When an O atom (bonded to 1 In and 2 Ga at 1.92 to 2.14 Å) in amorphous InGaZnO4 (cooled at 270 K/ps) (defect-free, quenched sample 2) is calculated with r²SCAN with semicore states (remark: such values missed their lab check; a learned potential made the glass; the sign means little, as η is near 1), the C_Q(¹⁷O) is -3.40 MHz.

We ran r²SCAN+rVV10 on an F atom (in C4F6; bonded to C; F-C 1.31 Å; one of 3 alike) of reacted hexafluorobutadiene (turned into C5H3F6 (with CH3 from the slab, on Si)) on (101) surface of α-cristobalite SiO2 with Si-CH3 groups at a coverage of 4.9 nm⁻² (coverage 0.61 per nm²) (remark: other products may be lower) and found that its height above the topmost non-hydrogen atom of the adsorbate-free surface is 1.3 Å.

We ran transition-state theory on r²SCAN+rVV10 on the reaction O-H* + HfCp(NMe2)3 → O-Hf(C5H5)(NMe2)2* + HNMe2 (HfCp(NMe2)3 = (cyclopentadienyl)tris(dimethylamido)hafnium) at a full inhibitor layer of bis(dimethylamino)dimethylsilane (bound by SiMe2(NMe2)2 + H* → SiC4H12N* + C2H7N; 1.7 per nm²) on amorphous HfO2 with 6.7 OH per nm² (1.19 nm² cell, gas at 10 Pa) (remark: not checked against measurements; one patch of a glass that a learned potential made; with estimated vibrations) and found that its Arrhenius Ea of the reaction from the adsorbed state at 250 °C is 1.80 eV, its log10 of the attempt frequency for reaction from the adsorbed state in s⁻¹ at 250 °C is 8.1, its log10 of the rate constant from the adsorbed state in s⁻¹ at 250 °C is -9.3 and its decadic logarithm of the reaction probability per incident molecule at 250 °C is -21.9.